compound & symmetry & case & experiment & functional & result \\
\hline
AlMg4 & I4/m, No. 87 & - & - & GGA-PBEsol & lowest optical phonon at the zone centre (negative if imaginary) 152.6 cm⁻¹; resistivity from phonons at 300 K (in the basal plane) 5.835 μΩ cm; resistivity from phonons at 300 K (along c) 5.561 μΩ cm; electron-phonon coupling constant λ 0.357; electrons' mean free path at 300 K 16.72 nm \\
ordered Sr0.5Ca0.5I2 & P2/m, No. 10 & (100)-plane biaxial strain: +2%, cell clamped out of plane & - & HSE06+D3 & lowest optical phonon at the zone centre (negative if imaginary) 33.99 cm⁻¹ \\
HfTa2WO10 & P4mm & +5.4% shear strain between [110] and [001] & - & r²SCAN & lowest optical phonon at the zone centre (negative if imaginary) -32.75 cm⁻¹ \\
SnCu2MgS4 & P-42m, No. 111 & - & - & GGA-PBEsol & lowest optical phonon at the zone centre (negative if imaginary) 63.94 cm⁻¹; mean lattice thermal conductivity at 300 K 7.599 W/(m K); lattice thermal conductivity across the c axis at 300 K 8.079 W/(m K); lattice thermal conductivity along the c axis at 300 K 6.637 W/(m K); mean lattice thermal conductivity at 300 K with a single isotope of each element 7.720 W/(m K) \\
AgMgP & P4/nmm, No. 129 & - & - & PET-MAD-S 1.6 (machine-learned potential) & lowest optical phonon at the zone centre (negative if imaginary) 40.67 cm⁻¹ \\
ordered Sc0.8Al0.2N & I4/m, No. 87 & - & - & GGA-PBEsol & lowest optical phonon at the zone centre (negative if imaginary) 111.5 cm⁻¹ \\
ZnSnBaSb2 & Cmc21, No. 36 & under an applied pressure of 3 GPa & - & r²SCAN & lowest optical phonon at the zone centre (negative if imaginary) 45.97 cm⁻¹ \\
Al2Co3W & P4/mmm, No. 123 & (001) biaxial strain, ε = +0.75% & - & PET-OMat-S (machine-learned potential) & lowest optical phonon at the zone centre (negative if imaginary) 121.8 cm⁻¹ \\
ordered Ge0.25Sn0.75 & I-42d, No. 122 & - & - & MACE-MPA-0 (machine-learned potential) & lowest optical phonon at the zone centre (negative if imaginary) 32.29 cm⁻¹ \\
FeCo4Pd & P2/m & - & - & r²SCAN & lowest optical phonon at the zone centre (negative if imaginary) 99.92 cm⁻¹ \\
zinc metasilicate & R3c, No. 161 & - & ZnSiO3 (amorphous): refractive index = 1.65 (at 589 nm) & GGA-PBEsol & lowest optical phonon at the zone centre (negative if imaginary) 104.2 cm⁻¹; mean electronic relative permittivity 4.064; lattice thermal conductivity across the c axis at 300 K 10.31 W/(m K); long-wavelength refractive index (mean over directions) 2.016; birefringence (extraordinary less ordinary index) -0.028 \\
SnRuCoMn & Pmmm, No. 47 & - & - & GGA-PBEsol & lowest optical phonon at the zone centre (negative if imaginary) 102.3 cm⁻¹ \\